Calculated properties

H2Sb2HfO6 (space group P-3m1) by PBE+D3(BJ) => calculated bandgap 2.8 eV
lanthanum yttrium oxide (La$_{3}$YO$_{6}$) (space group Cm, #8) by HSEsol => calculated bandgap 5.3 eV
strontium lanthanum copper oxide (SrLaCuO$_{4}$) (space group I4mm, #107), (001) in-plane biaxial strain of -3% by DFT (PBEsol) => calculated bandgap 0.0 eV
lead aluminum tantalum oxide (Pb$_{2}$AlTaO$_{6}$) (space group P4/mmm, #123) by HSE06@PBE => calculated bandgap 2.8 eV
ordered Ga$_{0.75}$Al$_{0.25}$As (space group Cm, #8) by RPBE => calculated bandgap 1.0 eV; vs measured: Ga0.75Al0.25As (alloy, F-43m): band gap = 1.81 eV (film, 300 K, direct, reflectivity)
MoNbS$_{2}$Se$_{2}$ (space group P-6m2, #187) by PBE+D3(BJ) => calculated bandgap 0.0 eV
lead(II) bromide (space group Pnma, #62), ε_[100] = -1%, uniaxial by HSE06@PBE => calculated bandgap 3.3 eV
GaAl2PAs2 (space group Cm), -0.75% biaxial strain in the (001) plane by hybrid DFT (HSE06) => calculated bandgap 2.0 eV
aluminum tantalate (space group Cmmm, #65), at 3 gigapascals by GW (G0W0 from PBE) => calculated bandgap 3.5 eV
lithium hexafluorohafnate (space group P-31m, #162) by DFT (PBEsol) => calculated bandgap 7.6 eV
CaMg2PBi (space group P3m1) by PBE0@PBE => calculated bandgap 1.9 eV
scandium aluminum nitride (Sc$_{2}$AlN$_{3}$) (space group Immm, #71) by hybrid DFT (HSE06) => calculated bandgap 1.5 eV
AlB$_{2}$P$_{3}$ (space group Cmcm, #63), at 2 gigapascals by HSE06@PBE => calculated bandgap 0.5 eV
BiSbSTe$_{2}$, 2D sheet by DFT (r2SCAN) => calculated bandgap 1.4 eV
ordered Hf$_{0.5}$Ti$_{1.5}$NbN$_{3}$ (space group P3m1, #156), at 6 gigapascals by DFT (r2SCAN) => calculated bandgap 0.0 eV
breithauptite (NiSb) (space group P63/mmc), +2% biaxial strain in the (0001) plane, other dimensions held by PBEsol+SOC => calculated bandgap 0.0 eV
ordered Mg$_{0.5}$Zn$_{0.5}$O (space group Pmn2$_{1}$, #31) by DFT (r2SCAN) => calculated bandgap 2.3 eV; vs measured: Mg0.5Zn0.5O (alloy): band gap = 4.5 eV (film, metastable solid solution)
InSbTe$_{3}$, 2D sheet, both in-plane lattice constants changed by +3% by DFT (PBEsol) => calculated bandgap 0.0 eV
Zn$_{3}$SO$_{2}$ (space group Cmc2$_{1}$, #36) by mBJ => calculated bandgap 3.1 eV
LaIr2 (space group Fd-3m) by WC => calculated bandgap 0.0 eV; vs measured: band gap = 0 eV (a metal, no gap)
hafnium cobalt platinum silicide (Hf$_{2}$CoPt$_{3}$Si$_{4}$) (space group C222, #21) by LAK => calculated bandgap 0.0 eV
ordered W$_{0.75}$Mo$_{0.25}$O$_{3}$ (space group Amm2, #38), ε_[010] = -2.4%, uniaxial by PBE0@PBE => calculated bandgap 2.6 eV
yttrium scandium gallium nitride (Y$_{2}$Sc$_{2}$GaN$_{5}$) (space group C2/m, #12) by DFT (PBEsol) => calculated bandgap 0.4 eV
scandium gallium indium oxide (ScGaIn$_{2}$O$_{6}$) (space group R3, #146), [11-20]–[0001] shear strain: +5.4% by DFT (PBEsol) => calculated bandgap 2.3 eV